DFT results

crystal; system; functional; remark; ⁷¹Ga quadrupole coupling constant (C_Q) [MHz]
amorphous indium gallium zinc oxide with an atomic ratio of In:Ga:Zn = 1:4:1; "Ga atom (bonded to 4 O; 3.95 Å from the defect) at an O vacancy holding one H (charge +1; as H on metal; the missing O was bonded to 2 Ga and 1 Zn; nearest metals Ga at 1.7 Å, Ga at 2.2 Å, Zn at 2.7 Å, Ga at 2.9 Å and Ga at 3.5 Å)"; LAK on r2SCAN geometries; "such values missed their lab check; a learned potential made the glass"; 13.4